Calculations on the Ga_Si–C_i pair in 4H-SiC (4H polytype, quasi-cubic silicon site, 0 charge state, spin-1/2, approximately Cs symmetry) with DD-PBE0 on HSE06 geometries yield a net spin on all the C atoms of 0.77 electrons, a net spin on all the Ga atoms of 0.00 electrons and a net spin on all the Si atoms of 0.23 electrons.